Simulation summary

adsorbate-free Mo(110) against model SiOCH (methylated a-SiO2, 2.8 Si-bound CH3 and 1.4 OH per square nanometre), initial uptake of dicarbonyl(methylcyclopentadienyl)(nitrosyl)molybdenum with no inhibitor, precursor gas at 10 Pa by transition-state theory on optB88-vdW//r2SCAN+rVV10 (no better than guessing on published processes) (remark: r2SCAN+rVV10 missed its lab check on sticking probabilities; first steps on ideal surfaces, not a film's selectivity; one patch of a glass that a learned potential made; the slab may have a lower form; this approach missed its lab check on selectivity; uptake on Mo(110) may be too high) -> log10 of the relative uptake rate on Mo(110) versus SiOCH at 150 °C 10.8, log10 of the relative uptake rate on Mo(110) versus SiOCH at 250 °C 9.1, log10 of the relative uptake rate on Mo(110) versus SiOCH at 350 °C 8.4